Calculated properties

Formula	Space group	Functional	Remark	Energy relative to the P-6m2 order with 25% unlike pairs [meV/atom]
HfWN2	Ama2	DFT-PBEsol	doubtful: it includes the strain energy of another functional's geometry	-72.31
WMoN2	Imm2	DFT-PBEsol	doubtful: it includes the strain energy of another functional's geometry	2.745